When the reaction Ni(Me-amd)2* → Ni(CH3NC(CH3)NCH2)(Me-amd)* + H* on Ni/Si-terminated NiSi(111) precovered with 2.6 N(CH3)2 per nm² (1.54 nm² cell, Me-amd: N,N'-dimethylacetamidinate) is calculated with optB88-vdW//rev-vdW-DF2 (remark: the same calculation in rev-vdW-DF2 missed its lab check on clean surfaces' barriers; the surface itself rearranges; the layer rearranges into a higher form than its reference, and a lower one may exist; only an estimate, as no saddle converged), the energy of the transition state relative to the gas-phase reactant is -1.89 eV and the energy of the transition state less that on the clean surface, both relative to the gas is 1.65 eV.
We ran rev-vdW-DF2 on AlH₃(N(CH₃)₃)* → AlH₂(N(CH₃)₃)* + H* on Rh(111) precovered with 6.0 Cl per nm² (1.01 nm² surface supercell) (remark: this method missed its lab check on clean surfaces' barriers; the saddle has no imaginary mode on a rigid slab; the saddle is mainly another motion than the bond's breaking) and found that its energy of the transition state relative to the gas-phase reactant is -3.46 eV and its energy of the transition state less that on the clean surface, both relative to the gas is 0.52 eV.
We ran RPBE//rev-vdW-DF2 on the ligand-release step Mo((CH₃)₃CN)2(N(CH₃)₂)2_ads → Mo((CH₃)₃CN)2(N(CH₃)₂)_ads + N(CH₃)₂_ads on Si-precovered Mo(110) (11.4 Si per nm²) (1.75 nm² surface supercell) (remark: the surface itself rearranges) and found that its energy of the transition state relative to the gas-phase reactant is 1.61 eV and its energy of the transition state less that on the clean surface, both relative to the gas is 1.40 eV.
When the reaction SiH3N(CH3)2* → SiH2N(CH3)2* + H* on Si-terminated IrSi(011) (axes b < a < c) precovered with 2.5 CH2CHCH2 per nm² (1.57 nm² cell) is calculated with RPBE//rev-vdW-DF2 (remark: the layer rearranges into a higher form than its reference, and a lower one may exist; any barrier to entering the layer is left out), the energy of the transition state relative to the gas-phase reactant is 1.53 eV.
We ran rev-vdW-DF2 on Si₂H₆* decomposition to SiH₃SiH₂* and H* on the (211) face of iridium carrying 1.6 acetylacetonate groups per square nanometer (1.82 nm² cell, acac: acetylacetonate) (remark: this method missed its lab check on clean surfaces' barriers; the layer has a lower arrangement that the search missed; the search may have missed a lower arrangement of the layer; the saddle is mainly another motion than the bond's breaking; a reactant or product has no intact minimum) and found that its energy of the transition state relative to the gas-phase reactant is -0.48 eV.
When the elementary step SiH₃CH₃* → SiH₂CH₃* + H* on the Si termination of tetragonal MoSi₂(112) at 8.1 nm⁻² Cl precoverage (1.24 nm² surface supercell) is calculated with r2SCAN+rVV10//rev-vdW-DF2 (remark: the same calculation in rev-vdW-DF2 missed its lab check on clean surfaces' barriers; the layer has a lower arrangement that the search missed; the surface itself rearranges; the layer rearranges into a higher form than its reference, and a lower one may exist; may include a further rebuilding of the surface), the energy of the transition state relative to the gas-phase reactant is 1.26 eV.
We ran rev-vdW-DF2 on the H₂O* → OH* + H* step on the (101̄5) facet of Ru precovered with 0.6 p-cymene per nm² (1.69 nm² cell, cymene: p-cymene) (remark: this method missed its lab check on clean surfaces' barriers; the search may have missed a lower arrangement of the layer; any barrier to entering the layer is left out) and found that its energy of the transition state relative to the gas-phase reactant is -0.13 eV.
When AlI₃* dissociation to AlI₂* and I* on the Al/Ir-terminated IrAl(110) surface at a preadsorbed PF₃ coverage of 2.9 nm⁻² (1.02 nm² surface supercell) is calculated with optB88-vdW//rev-vdW-DF2 (remark: the same calculation in rev-vdW-DF2 missed its lab check on clean surfaces' barriers; the saddle has no imaginary mode on a rigid slab; the layer rearranges into a higher form than its reference, and a lower one may exist), the energy of the transition state relative to the gas-phase reactant is -2.62 eV and the energy of the transition state less that on the clean surface, both relative to the gas is 0.51 eV.